crystal  space group  method  enthalpy of formation [eV atom⁻¹]
Li₃MnCl₆  No. 12  r2SCAN+U  -1.69